Formula; Space group; System; Theory; Remark; Result
CeMg2Si2-type BaPd2As2; -; -; r2SCAN+SOC; The undoped crystal's own electrons and holes change the coefficient by 10 μV/K or more up to 10²¹ per cm³ at 300 K, up to 10²¹ at 600 K and up to 10²¹ at 900 K, and the second set's often at heavier doping and lower temperature too. Those values, of which some even have their sign reversed, hang on the overlap, and on giving electrons and holes the same relaxation time. r2SCAN can close a real gap; "intrinsic a-axis conductivity normalised by the relaxation time τ at 300 K 440 ×10¹⁸ per Ω m s; intrinsic a-axis conductivity normalised by the relaxation time τ at 600 K 440 ×10¹⁸ per Ω m s; intrinsic a-axis conductivity normalised by the relaxation time τ at 900 K 430 ×10¹⁸ per Ω m s; undoped conductivity σ along lattice vector c divided by scattering time τ at 300 K 200 ×10¹⁸ per Ω m s; undoped conductivity σ along lattice vector c divided by scattering time τ at 600 K 210 ×10¹⁸ per Ω m s; undoped conductivity σ along lattice vector c divided by scattering time τ at 900 K 220 ×10¹⁸ per Ω m s"
Y2CuGe4O12; P-1, no. 2; at 300 K; r2SCAN; -; "third- to second-order force ratio F_3/F_2 in percent at classical thermal displacements 15; four-phonon share of heat-carrying phonon scattering in per cent 15; percentage of lattice thermal conductivity from wave-like tunnelling 11"